DFT results

We ran r2SCAN+rVV10 on rhombohedral InNaS2 in R-3m, rhombohedral and found that its minimum anti-site pair energy is 1.43 eV.
When monoclinic Al2SiTe in C2/m, monoclinic (elements: metals) is calculated with DFT-r2SCAN, the minimum anti-site pair energy is 1.25 eV.
We ran DFT-r2SCAN on CuAl2-type FeGe2 and found that its minimum anti-site pair energy is 2.84 eV.
We ran r2SCAN+rVV10 on orthorhombic BaCdSe2 in Pnma, orthorhombic and found that its minimum anti-site pair energy is 1.72 eV.
We ran DFT-r2SCAN on tetragonal Cd3Sr5 in I4/mcm, tetragonal and found that its minimum anti-site pair energy is 1.26 eV.
When tetragonal CsNaSe in P4/nmm, tetragonal is calculated with r2SCAN+rVV10, the minimum anti-site pair energy is 1.83 eV.
When tetragonal Ga3Rh in P42/mnm, tetragonal is calculated with DFT-r2SCAN, the minimum anti-site pair energy is 0.97 eV.
We ran DFT-r2SCAN on orthorhombic Ag2GeS3 in Cmc21, orthorhombic and found that its minimum anti-site pair energy is 2.40 eV.
When half-Heusler MgPtSb in F-43m is calculated with DFT-r2SCAN, the minimum anti-site pair energy is 1.34 eV.
We ran DFT-r2SCAN on trigonal BiSb2Te3 in P-3m1, trigonal and found that its minimum anti-site pair energy is -0.02 eV.
We ran DFT-r2SCAN on monoclinic Cu2GeHgS2Se2 in C2, monoclinic and found that its minimum anti-site pair energy is 0.28 eV.
When orthorhombic Ir4MnV3 in Cmmm, orthorhombic is calculated with DFT-r2SCAN, the minimum anti-site pair energy is 0.10 eV.
We ran DFT-r2SCAN on ScMnPt6 in P4/mmm and found that its minimum anti-site pair energy is 0.10 eV.
When monoclinic Co4NiZr5 in C2/m, monoclinic (elements: metals) is calculated with DFT-r2SCAN, the minimum anti-site pair energy is 0.13 eV.
We ran DFT-r2SCAN on K2AuBi in Cmcm and found that its minimum anti-site pair energy is 0.96 eV.
We ran DFT-r2SCAN on rhombohedral AsCuGeTe in R3m, rhombohedral and found that its minimum anti-site pair energy is 0.48 eV.
We ran r2SCAN+rVV10 on tetragonal BiIn2Se in P4/mmm, tetragonal and found that its minimum anti-site pair energy is 0.42 eV.
When Zn2SiSe4 in I-4 (elements: metals) is calculated with r2SCAN+rVV10, the minimum anti-site pair energy is 1.32 eV.
When tetragonal Ag2BeS4Si in I-4, tetragonal is calculated with DFT-HSE06, the minimum anti-site pair energy is 1.36 eV.
We ran r2SCAN+rVV10 on Mg2Pb2As3P in C2 and found that its minimum anti-site pair energy is 0.51 eV.
When HfFe in Pm-3m is calculated with DFT-r2SCAN, the minimum anti-site pair energy is 3.14 eV.
We ran DFT-r2SCAN on monoclinic AgHg2InS4 in Cm, monoclinic and found that its minimum anti-site pair energy is -0.07 eV.
When orthorhombic CaLiSb in Pnma, orthorhombic is calculated with DFT-r2SCAN, the minimum anti-site pair energy is 1.25 eV.
We ran DFT-r2SCAN on cubic ordered Hg0.75Cd0.25Te in P-43m, cubic and found that its minimum anti-site pair energy is -0.01 eV.
When AgZn2InS4 in I-4 (elements: metals) is calculated with DFT-r2SCAN, the minimum anti-site pair energy is 0.28 eV.
When tetragonal Ga3Mn2 in P4/m, tetragonal is calculated with DFT-r2SCAN, the minimum anti-site pair energy is 0.41 eV.
When Zr3AuN in Cmcm (elements: metals) is calculated with DFT-r2SCAN, the minimum anti-site pair energy is 3.95 eV.
When CaCu5-type LaCu5 in P6/mmm is calculated with DFT-r2SCAN (remark: another defect is cheaper), the minimum anti-site pair energy is 3.09 eV.
We ran DFT-r2SCAN on tetragonal AgAl3Sb2Te2 in P-4m2, tetragonal (elements: metals) and found that its minimum anti-site pair energy is 0.89 eV.
When Pr2Cu2Cd in C2/m is calculated with DFT-r2SCAN, the minimum anti-site pair energy is 1.02 eV.
When h-AsRuZr is calculated with DFT-r2SCAN, the minimum anti-site pair energy is 2.28 eV.
When Y3Al4 in Immm is calculated with DFT-r2SCAN, the minimum anti-site pair energy is 2.46 eV.